Q: What does HSE06 give for a complex of Y substituting for Hf and N substituting for O in polar orthorhombic HfO2 (No. 29)?
A: The total spin moment for q = +2 is 0 Bohr magnetons, the total spin moment for q = +1 is 1 Bohr magnetons, the total spin moment for q = 0 is 0 Bohr magnetons and the total spin moment for q = -2 is 0 Bohr magnetons.

Q: What does r²SCAN+rVV10 with HSE06 band edges give for a Sb vacancy defect in chalcostibite CuSbS2 (in the growth that favours it most) (remark: further charges may be stable)?
A: The defect formation energy at mid-gap is 1.26 eV.

Task: estimate the r²SCAN+rVV10 with HSE06 band edges result for an O vacancy defect in alpha-MoO3 (No. 62) (site 4c at 0.23 0.25 0.03) (remark: further charges may be stable).
Answer: number of unpaired electrons in the +2 charge state 0.00 and number of unpaired electrons in the +1 charge state 1

Task: estimate the r²SCAN with HSE06 band edges result for F substituting for O in delafossite CuYO2 (No. 166) (remark: further charges may be stable).
Answer: ε(+/0) − Ev 2.49 eV, Ec − ε(+/0) 1.42 eV, ε(0/-) − Ev 2.73 eV and Ec − ε(0/-) 1.19 eV

Task: estimate the r²SCAN with HSE06 band edges result for Co substituting for Ni in 2H-NiBaO3 (No. 194).
Answer: ZPL position for electron capture by a center of charge +1 1.93 eV, reorganization energy for electron capture by the q = +1 defect 0.54 eV, mean energy of the phonons coupled to electron capture by a center of charge +1 49 meV, lower bound on the electron–phonon coupling strength (Huang–Rhys S) for electron capture at defect charge +1 10.9, classical energy barrier to non-radiative electron capture by the defect in charge state +1 0.90 eV and PL band maximum ħω_max for radiative capture of a CBM electron in charge state +1 1.39 eV

Task: estimate the r²SCAN result for a neutral Ti vacancy defect in PdTiGe (No. 189) (Ti-rich).
Answer: ΔEf 2.58 eV

Task: estimate the r²SCAN result for the (111) surface of TmIr2 (Fd-3m) (ending in Ir over Tm and, on the other side, ending in Tm over 3 Ir).
Answer: γ_avg 2.30 J/m^2 and half the trace of the mean surface stress tensor (tensile positive) 3.2 N/m

Task: estimate the r²SCAN+rVV10 result for the (01-1) surface of BOS (P1) (ending in 2 S over 2 B, from the bulk band edges).
Answer: IP 5.79 eV